First-principles data

C4H10HgS2 [C2/c] was studied in r2SCAN+rVV10, where its average Bader volume of Hg equals 24.5 Å3, its average Bader volume of C equals 9.4 Å3, its average Bader volume of H equals 6.6 Å3 and its average Bader volume of S equals 24.4 Å3.

The 119Sn Mössbauer effect in Au4InSnSb2 [I4/mmm] was studied in r2SCAN, where its δIS (Sn, rel. to CaSnO3 or SnO2) equals 2.42 mm/s, its tin quadrupole splitting Δ equals -0.78 mm/s, its EFG tensor eigenvalue Vzz for Sn equals 9.44 ×10²¹ V/m² and its quadrupole asymmetry parameter for tin equals 0.00.

Within r2SCAN, YZr2Ga2 [P4/mbm] is found to have an unscreened Drude plasma frequency ħω_p of 2.99 eV, a lowest principal unscreened plasma frequency of 2.71 eV, a lowest plasmon energy of 15.38 eV, a localized surface plasmon resonance quality factor −ε1/ε2 at 633 nm of 0.11, a solar-weighted absorptance of an optically thick sample of 47 % and a visible light transmittance of a 10 nm film of 38 %.

FeRhF [P2/m] was studied in r2SCAN, where its highest spin moment in any atom-centred sphere equals 3.33 μ_B.

SrPdO(PO4) [C2/c] was studied in r2SCAN, where its EFG tensor eigenvalue Vzz for Sr equals -3.53 ×10²¹ V/m², its quadrupole asymmetry parameter for strontium equals 0.99, its magnitude of CQ(Sr) equals 26.0 MHz, its highest Sr NQR frequency equals 3.97 MHz, its EFG tensor eigenvalue Vzz for P equals -2.59 ×10²¹ V/m² and its quadrupole asymmetry parameter for phosphorus equals 0.81.

Within r2SCAN, BaMoCoP2 [I-4m2] is found to have a Ba 5d partial density of states at the Fermi level per eV per Ba atom of 0.20, a Mo 4d partial density of states at the Fermi level per eV per Mo atom of 1.26, a Co 3d partial density of states at the Fermi level per eV per Co atom of 1.33 and a P 3p partial density of states at the Fermi level per eV per P atom of 0.14.

Hf5Bi [Cmmm] was studied in r2SCAN, where its lightness in the CIE L*a*b* color space equals 76, its CIELAB a* (+ red, − green) equals 3, its CIELAB b* equals 1 and its chroma in the CIE L*a*b* colour space equals 3.

Sm3Au3Sb4 [I-43d] was studied in r2SCAN+rVV10, where its average Bader charge of Sm equals 1.66 e, its average Bader charge of Au equals -1.11 e and its average Bader charge of Sb equals -0.42 e.

Within r2SCAN+rVV10, Ca6P3F [Cmc21] is found to have a total magnetic moment per atom of 0.19 μB/atom.

K3CuH4 [Pmmn] was studied in r2SCAN, where its energy above the convex hull equals 16 meV atom⁻¹, its energy of cohesion equals 2.20 eV atom⁻¹ and its D_calc equals 2.23 g/cm^3.

Within r2SCAN, Sc6Co5Al [Immm] is found to have an average Bader charge of Sc of 1.42 e, an average Bader charge of Co of -1.47 e and an average Bader charge of Al of -1.15 e.

BiMnSe2Br [Pnma] was studied in r2SCAN+rVV10, where its bulk modulus B0 equals 41 GPa.

TiW [P21/m] was studied in r2SCAN, where its plasma energy equals 3.64 eV, its rms Fermi velocity ⟨v_F²⟩^(1/2) equals 2.79 ×10⁵ m/s, its figure of merit ρ0λ equals 11.5 ×10⁻¹⁶ Ω m², its minimum plasma frequency equals 2.78 eV, its maximum plasma energy ħω_p equals 4.55 eV and its product of resistivity and electron mean free path along the most favourable axis equals 7.50 ×10⁻¹⁶ Ω m².

Within r2SCAN, LiGd(CN2)2 [P21/m] is found to have an EFG tensor eigenvalue Vzz for Li of 0.153 ×10²¹ V/m², a quadrupole asymmetry parameter for lithium of 0.47, a magnitude of CQ(Li) of 0.148 MHz, a highest Li NQR frequency of 0.077 MHz, an EFG tensor eigenvalue Vzz for Gd of 12.6 ×10²¹ V/m² and a quadrupole asymmetry parameter for gadolinium of 0.42.

K2PuAl2Sb4 [C2/m] was studied in r2SCAN+rVV10, where its electron band mass equals 1.60 m_0.

CaLaCo2Ge4 [Amm2] was studied in r2SCAN, where its Ca 3d partial density of states at the Fermi level per eV per Ca atom equals 0.32, its La 5d partial density of states at the Fermi level per eV per La atom equals 0.52, its La 4f partial density of states at the Fermi level per eV per La atom equals 0.076, its Co 3d partial density of states at the Fermi level per eV per Co atom equals 0.95, its Ge 4s partial density of states at the Fermi level per eV per Ge atom equals 0.038 and its Ge 4p partial density of states at the Fermi level per eV per Ge atom equals 0.30.